Simulation summary

At the B2GP-PLYP-D3(BJ)//ωB97X-D3(BJ) level, gaseous OsCl4 (name: osmium tetrachloride) (remark: not checked against measurements; a ground state's spin is unsure) shows a VIE of 9.67 eV, an adiabatic ionization energy of 8.73 eV, an EA (vertical) of 3.58 eV and an adiabatic electron affinity (AEA) of 4.02 eV. According to ωB97M-V//ωB97X-D3(BJ), gaseous TiI2 (name: titanium diiodide) has a VIE of 8.30 eV. At the r²SCAN-D4//ωB97X-D3(BJ) level, gaseous SiF3I (name: trifluoroiodosilane) (remark: this method's mean absolute error is over its lab check's limit) shows a VIE of 10.70 eV. At the CCSD(T)//ωB97X-D3(BJ) level, gaseous CH2OMe (name: methoxymethyl radical) (remark: not checked against measurements) shows a VIE of 7.54 eV, an adiabatic electron affinity (rearranged anion) of 1.82 eV and an anion VDE (rearranged anion structure) of 1.83 eV. At the PBE0-D3(BJ)//ωB97X-D3(BJ) level, gaseous SiCl(SH) (name: chloro(sulfanyl)silicon) (remark: not checked against measurements) shows a VIE of 9.32 eV, an adiabatic ionization energy of 8.94 eV, an EA (vertical) of 0.75 eV, an adiabatic electron affinity (AEA) of 1.07 eV and an anion vertical detachment energy of 1.62 eV. According to B2GP-PLYP-D3(BJ)//ωB97X-D3(BJ), gaseous B(OMe)2 (name: dimethoxoboron) (remark: not checked against measurements) has a VIE of 7.82 eV, an adiabatic ionization energy of 5.93 eV, an EA (vertical) of 0.08 eV, an adiabatic electron affinity (AEA) of 0.35 eV and an anion vertical detachment energy of 0.70 eV. At the r²SCAN-D4//ωB97X-D3(BJ) level, gaseous GeMeF (name: fluoro(methyl)germanium) (remark: not checked against measurements) shows a VIE of 9.14 eV, an adiabatic ionization energy of 8.88 eV, an EA (vertical) of 0.65 eV, an adiabatic electron affinity (AEA) of 0.77 eV and an anion vertical detachment energy of 0.87 eV. At the ωB97M-V//ωB97X-D3(BJ) level, gaseous RuF (name: ruthenium monofluoride) (remark: not checked against measurements; includes a large, rough spin-orbit shift) shows a VIE of 8.41 eV and an adiabatic ionization energy of 8.32 eV. According to r²SCAN-D4//ωB97X-D3(BJ), gaseous Ta(NEtMe)3 (name: tris(ethylmethylamido)tantalum) (remark: not checked against measurements) has a VIE of 4.76 eV and an adiabatic ionization energy of 4.57 eV. According to CCSD(T)//ωB97X-D3(BJ), gaseous Cu(C2H4) (name: (ethylene)copper) (remark: not checked against measurements) has a VIE of 6.29 eV, an adiabatic ionization energy of 5.85 eV, an EA (vertical) of 0.55 eV, an adiabatic electron affinity for forming the anion as weakly bound fragments of 1.09 eV and a VDE of the anionic complex of weakly interacting fragments of 1.33 eV. At the B2GP-PLYP-D3(BJ)//ωB97X-D3(BJ) level, gaseous PhCN (name: benzonitrile) shows a VIE of 9.83 eV, an adiabatic ionization energy of 9.65 eV and an adiabatic electron affinity (AEA) of 0.00 eV. At the B2GP-PLYP-D3(BJ)//ωB97X-D3(BJ) level, gaseous TaCl4I (name: tetrachloroiodotantalum) (remark: not checked against measurements) shows a VIE of 9.83 eV, an adiabatic ionization energy of 9.15 eV and an adiabatic electron affinity (AEA) of 2.57 eV.